DFT results

At the HISS level, O-deficient site (V_O) with added S close to the a-HfO<sub>2</sub>/a-SiO<sub>2</sub> interface (d<sub>int</sub> = 0.3 Å (in a-HfO<sub>2</sub>, from interface #1)) (remark: one site in one model; a metastable level in HSE06; the passivant doesn't stay bonded at the defect; includes a wider rearrangement of the stack; an unsure charge correction; the same calculation in HSE06 missed its lab check) shows a +6/+5 CTL referenced to the VBM of amorphous HfO<sub>2</sub> of 3.77 eV and a +5/+4 CTL referenced to the VBM of amorphous HfO<sub>2</sub> of 2.20 eV.